First-principles data

| Formula | Symmetry | Theory | Volume [Å³ per atom] |
|---|---|---|---|
| Ba2SrHf3O9 | Cmmm | PBEsol | 14.1 |